LaZrN2 (R-3m), neutral N vacancy, 28-atom cell
functional: HSE06
N(E) within ~0.4 eV of EF: 0.244 states/eV per atom

3R-CuInO2, bismuth atom occupying a copper lattice site (BiCu), 1 out of 7
functional: HSE06
theoretical widest gap in the density of states around EF: 0.482 eV
theoretical occupied-unoccupied gap: 0.430 eV
total magnetic moment per cell: 1.999 μB
largest local spin magnetic moment μ_spin: 0.566 μB

(001)-oriented Au2CuSn4 surface (C2/m, #12), 11.7-Å-thick slab
functional: HSE06
remark: doubtful: it includes the strain energy of another functional's geometry
specific surface energy: 0.55 J/m2

Mg6PtIn2 (P31m)
functional: optB88-vdW
N(E) within ~0.4 eV of EF: 0.368 states/eV per atom

Nb2Au (Fmmm, #69)
functional: r2SCAN
N(E) within ~0.4 eV of EF: 0.625 states/eV per atom
Voigt–Reuss–Hill shear modulus: 51.05 GPa
Young's modulus E in the Hill approximation: 140.1 GPa
Hill-averaged Poisson ratio: 0.372
polycrystalline P-wave velocity: 4.559 km/s
vt (polycrystal): 2.059 km/s

(001)-oriented Cd3O2Cl2 surface (P21/c, #14), 11.9-Å-thick slab
functional: HSE06
theoretical VBM–CBM gap: 2.93 eV

ordered Si0.5Sn0.5 (P2/m, #10)
functional: HSE06
N(E) within ~0.4 eV of EF: 0.068 states/eV per atom

(001)-oriented Sc2ZrN3 surface (Immm, #71), 19.1-Å-thick slab
functional: r2SCAN+D3(BJ)
N(E) within ~0.2 eV of EF: 0.237 states/eV per atom

BaCaZn, film with its surfaces parallel to the (100) planes, ~14 Å thick, indexed on the ordered crystal's axes
functional: r2SCAN
N(E) within ~0.2 eV of EF: 0.935 states/eV per atom

FeNi6Ge (P4/mmm, #123), neutral germanium-on-nickel antisite defect (GeNi) (next to 4 Ge and 8 Ni), 32-atom supercell
functional: r2SCAN
N(E) within ~0.4 eV of EF: 0.598 states/eV per atom
spin polarization near the Fermi level: -43.26 %
total magnetic moment per cell: 23.56 μB
largest local spin magnetic moment μ_spin: 3.276 μB

NiSi2, film with its surfaces parallel to the (311) planes, approximately 15 Å thick, with Sn on the outermost Si sites
functional: PBEsol
mean nearest-neighbour distance: 2.293 Å
distance between the outermost atomic planes: 14.38 Å
dNN between a substituted site and the rest of the film: 2.535 Å

Rh3Pt7 (C2/m, #12)
functional: PBEsol
remark: without LO-TO splitting
highest optical phonon frequency at Γ: 214 cm^-1

FeSi-type RuSi, molybdenum atom occupying a ruthenium lattice site (MoRu), 1 out of 16
functional: TASK
theoretical occupied-unoccupied gap: 0.000 eV

HfSn2S3Se3, 2D form
functional: HISS
electron affinity χ: 5.30 eV

SnInSbTe4 (R3m, #160), 2D form, 1-layer
functional: HSEsol
remark: doubtful
valence band maximum below the vacuum level: 5.47 eV

Ni8Ge (I4/mmm, #139), iron atom occupying a nickel lattice site (FeNi) (next to 1 Ge and 11 Ni), 1 out of 24
functional: PBEsol
substitutional energy: -0.16 eV